Within DFT-r2SCAN, Ba3ZnTa2O9 (P-3m1) is found to have a D_calc of 7.92 g/cc, a decomposition energy ΔE_d (compound minus competing phases) of -45 meV/atom and an E_coh per atom of 6.38 eV per atom. In experiments on Ba3ZnTa2O9 (P-3m1), the density is 7.92 g/cm³ (1:2 ordered hexagonal perovskite, theoretical density from lattice parameters). Within DFT-r2SCAN, Cr₄Al (I4/m, no. 87) is found to have a D_calc of 5.91 g/cc, a decomposition energy ΔE_d (compound minus competing phases) of -21 meV/atom and an E_coh per atom of 3.62 eV per atom. tetragonal Gd₂Mo₃O₁₂ was studied in DFT-r2SCAN, where its D_calc equals 4.47 g/cc, its decomposition energy ΔE_d (compound minus competing phases) equals 10 meV/atom and its E_coh per atom equals 6.16 eV per atom. Experiment gives Gd2Mo3O12 (phase not stated) a density of 4.6 g/cm³. ScHfZr (Cmcm) was studied in DFT-r2SCAN, where its D_calc equals 7.46 g/cc, its decomposition energy ΔE_d (compound minus competing phases) equals 29 meV/atom, its E_coh per atom equals 5.35 eV per atom and its electronic density of states at the Fermi level N(E_F) equals 0.87 per eV per atom. ZnAlAsS (R3m, no. 160) was studied in DFT-r2SCAN, where its D_calc equals 3.89 g/cc, its decomposition energy ΔE_d (compound minus competing phases) equals 3 meV/atom and its E_coh per atom equals 3.52 eV per atom. Hf₂CN (P4/mmm, no. 123) was studied in DFT-r2SCAN, where its D_calc equals 13.22 g/cc, its decomposition energy ΔE_d (compound minus competing phases) equals 12 meV/atom, its E_coh per atom equals 7.84 eV per atom and its electronic density of states at the Fermi level N(E_F) equals 0.21 per eV per atom. Within DFT-r2SCAN, Np₂Rh₃As (R-3m, no. 166) is found to have a D_calc of 13.22 g/cc, a decomposition energy ΔE_d (compound minus competing phases) of 27 meV/atom, an E_coh per atom of 5.47 eV per atom and an electronic density of states at the Fermi level N(E_F) of 0.62 per eV per atom. ordered InSb₀.₂₅As₀.₇₅ (P-43m, no. 215) was studied in r²SCAN+rVV10, where its D_calc equals 5.63 g/cc, its decomposition energy ΔE_d (compound minus competing phases) equals 18 meV/atom, its E_coh per atom equals 3.12 eV per atom and its electronic density of states at the Fermi level N(E_F) equals 0.00 per eV per atom. Fe2MnGe (Fm-3m) was studied in revTPSS, where its D_calc equals 8.93 g/cc and its electronic density of states at the Fermi level N(E_F) equals 0.67 per eV per atom. AlTaO₄ (C2/m, no. 12) was studied in DFT-r2SCAN, where its D_calc equals 6.41 g/cc, its decomposition energy ΔE_d (compound minus competing phases) equals 7 meV/atom and its E_coh per atom equals 7.02 eV per atom. In experiments on AlTaO4 (alumotantite, Pbcn), the density is 7.47 g/cm³. Within DFT-r2SCAN, Co4Rh4Si (I4/mmm) is found to have a D_calc of 10.00 g/cc, a decomposition energy ΔE_d (compound minus competing phases) of 134 meV/atom, an E_coh per atom of 5.14 eV per atom and an electronic density of states at the Fermi level N(E_F) of 0.86 per eV per atom. Dy₃Ni₆Si₂ (Im-3m, no. 229) was studied in DFT-r2SCAN, where its D_calc equals 9.04 g/cc, its decomposition energy ΔE_d (compound minus competing phases) equals -13 meV/atom and its electronic density of states at the Fermi level N(E_F) equals 0.26 per eV per atom. MoGe (P2₁3, no. 198) was studied in DFT-r2SCAN, where its D_calc equals 9.12 g/cc, its decomposition energy ΔE_d (compound minus competing phases) equals 73 meV/atom, its E_coh per atom equals 4.83 eV per atom and its electronic density of states at the Fermi level N(E_F) equals 0.67 per eV per atom. Within DFT-r2SCAN, Ti₂AlN (P6₃/mmc, no. 194) is found to have a D_calc of 4.34 g/cc, a decomposition energy ΔE_d (compound minus competing phases) of -41 meV/atom, an E_coh per atom of 5.73 eV per atom and an electronic density of states at the Fermi level N(E_F) of 0.46 per eV per atom. As measured, Ti2AlN (P63/mmc) has a density of 4.31 g/cm³ (ceramic). Hf₈CN₄ (R-3m, no. 166) was studied in DFT-r2SCAN, where its D_calc equals 13.26 g/cc, its decomposition energy ΔE_d (compound minus competing phases) equals 59 meV/atom, its E_coh per atom equals 7.34 eV per atom and its electronic density of states at the Fermi level N(E_F) equals 0.45 per eV per atom. Within DFT-r2SCAN, SrYF₅ (C2/c, no. 15) is found to have a D_calc of 4.74 g/cc, a decomposition energy ΔE_d (compound minus competing phases) of 16 meV/atom and an E_coh per atom of 5.86 eV per atom.